DFT results

Calculations on an O atom (bonded to 1 In and 2 Ga; 2.94 Å from the defect) at interstitial H (charge -1; as a hydroxyl; nearest metals Zn at 2.4 Å, Ga at 2.6 Å, In at 2.7 Å, In at 2.8 Å and Ga at 3.0 Å) in amorphous multicomponent oxide with In, Ga and Zn cations in a mole ratio of 2:3:1 with HSE06 on r2SCAN geometries (remark: such values missed their lab check; a learned potential made the glass; it may ionize in a larger cell; metals trap two of the electrons, and in HSE06 such forms are almost never as stable as charge +1) yield a NQCC C_Q for ¹⁷O of 6.57 MHz.
Calculations on an O atom (bonded to 3 Ga at 1.81 to 1.96 Å) in Ga2O3 in the amorphous phase (defect-free, quenched sample 8) with HSE06 on r2SCAN geometries (remark: such values missed their lab check; a learned potential made the glass) yield a NQCC C_Q for ¹⁷O of 5.93 MHz.
With HSE06 on r2SCAN geometries, we obtain for an O atom (bonded to 1 In, 1 Ga and 2 Zn; 3.17 Å from the defect) at an O vacancy with one H 2.3 Å away (charge -1; as H on metal; the missing O was bonded to 2 In and 1 Zn; the metals nearest to the vacant site are In at 1.6 Å, In at 1.8 Å, Zn at 2.3 Å, Zn at 2.8 Å and Zn at 3.3 Å) in amorphous multicomponent oxide with In, Ga and Zn cations in a mole ratio of 2:1:2 (remark: such values missed their lab check; a learned potential made the glass; metals trap two of the electrons, and in HSE06 such forms are almost never as stable as charge +1) a NQCC C_Q for ¹⁷O of 1.60 MHz.
With LAK on r2SCAN geometries, we obtain for an O atom (bonded to 3 In and 1 Ga; 3.21 Å from the defect) at an O vacancy holding one H (charge -1; as H on metal; the missing O was bonded to 4 In; nearest metals In at 2.0 Å, In at 2.1 Å, In at 2.3 Å, In at 2.4 Å and In at 3.8 Å) in amorphous indium gallium oxide with an atomic In:Ga ratio of 1:1 (remark: such values missed their lab check; a learned potential made the glass; it may ionize in a larger cell; metals trap two of the electrons, and in HSE06 such forms are almost never as stable as charge +1) a NQCC C_Q for ¹⁷O of 2.94 MHz.
With r2SCAN meta-GGA, we obtain for an O atom (bonded to 4 Zn at 1.89 to 2.34 Å) in amorphous gallium zinc oxide with an atomic Ga:Zn ratio of 1:5 (defect-free, quenched sample 3) (remark: such values missed their lab check; a learned potential made the glass) a NQCC C_Q for ¹⁷O of 1.99 MHz and an asymmetry parameter η of the electric field gradient tensor of 0.27.
Calculations on an O atom (bonded to 1 Ga and 3 Zn at 1.83 to 2.05 Å) in amorphous In-Ga-Zn oxide (In:Ga:Zn = 1:1:2) (defect-free, quenched sample 7) with HSE06 on r2SCAN geometries (remark: such values missed their lab check; a learned potential made the glass) yield a NQCC C_Q for ¹⁷O of -1.98 MHz.
Calculations on an O atom (bonded to 2 Ga and 1 Zn; 3.45 Å from the defect) at an O vacancy (charge 0; the missing O was bonded to 2 Ga and 1 Zn; nearest metals Ga at 1.4 Å, Zn at 1.7 Å, Ga at 1.8 Å, Zn at 3.3 Å and Ga at 3.5 Å) in amorphous gallium zinc oxide with an atomic Ga:Zn ratio of 2:1 with LAK on r2SCAN geometries (remark: such values missed their lab check; a learned potential made the glass) yield a NQCC C_Q for ¹⁷O of 5.06 MHz.
With HSE06 on r2SCAN geometries, we obtain for an O atom (bonded to 3 In and 1 Zn at 2.00 to 2.26 Å) in amorphous indium zinc oxide with an atomic In:Zn ratio of 1:1 (defect-free, quenched sample 5) (remark: such values missed their lab check; a learned potential made the glass) a NQCC C_Q for ¹⁷O of -2.22 MHz.